Simulation summary

At the r²SCAN+U level, the strontium americium titanium oxide SrAmTiO₄ [I4mm] shows an electron effective mass of 2.00 mₑ.

At the r²SCAN+rVV10 level, HgO₈PuTe₂ [C2/m] shows an electron effective mass of 8.10 mₑ.

At the r²SCAN level, CMgN₂ [R3̄m] shows an electron effective mass of 0.95 mₑ.

At the r²SCAN+rVV10 level, the lithium mercury bromide Li₂HgBr₄ [I4̄] shows an electron effective mass of 0.50 mₑ.

According to r²SCAN+rVV10, the rubidium silver cadmium chloride RbAgCdCl₄ [P2₁/m] has an electron effective mass of 0.47 mₑ.

According to r²SCAN, IrPTe [Pbca] has an electron effective mass of 0.50 mₑ.

At the r²SCAN+U+rVV10 level, Li2HgMnBr6 [R3] shows an electron effective mass of 0.52 mₑ.

According to r²SCAN, CsBi(SO4)2 [R-3] has an electron effective mass of 1.20 mₑ.

At the r²SCAN+U level, the rubidium chromium vanadium oxide RbCrV₂O₇ [P2/c] shows an electron effective mass of 7.40 mₑ.

At the r²SCAN+rVV10 level, Li2CaBr4 [C2/m] shows an electron effective mass of 0.81 mₑ.

According to r²SCAN+rVV10, BrCl₆K₂Nb [P1] has an electron effective mass of 5.20 mₑ.

At the r²SCAN level, Mg2HfS4 [P4122] shows an electron effective mass of 0.74 mₑ.

At the r²SCAN level, the barium cerium zinc sulfide BaCe₂ZnS₅ [I4/mcm] shows an electron effective mass of 1.10 mₑ.

According to r²SCAN+rVV10, B₂O₃ [R3̄c] has an electron effective mass of 0.71 mₑ.

According to r²SCAN, the strontium niobium oxide Sr₁₄Nb₆O₂₉ [P1] has an electron effective mass of 4.50 mₑ.

At the r²SCAN+U level, CaFeLaMoO₆ [Pc] shows an electron effective mass of 4.70 mₑ.

According to r²SCAN+rVV10, MoS₄Se₄W₃ [P6̄m2] has an electron effective mass of 0.44 mₑ.

According to r²SCAN, the cesium actinium niobium oxide Cs₃AcNb₂O₈ [P3̄m1] has an electron effective mass of 1.00 mₑ.

At the r²SCAN+rVV10 level, the barium gallium titanium sulfide Ba₂GaTiS₅ [Cmc2₁] shows an electron effective mass of 1.20 mₑ.

According to r²SCAN+rVV10, the rubidium silver antimonide Rb₂AgSb [Cmcm] has an electron effective mass of 0.44 mₑ.

According to r²SCAN, I₂Li₅N [Immm] has an electron effective mass of 0.44 mₑ.

At the r²SCAN+U level, the iron gold oxide FeAuO₃ [C2/m] shows an electron effective mass of 1.10 mₑ.

At the r²SCAN level, Gd₂OS₂ [P2₁/c] shows an electron effective mass of 4.00 mₑ.

At the r²SCAN level, Cs₅IO₆ [C2/m] shows an electron effective mass of 0.48 mₑ.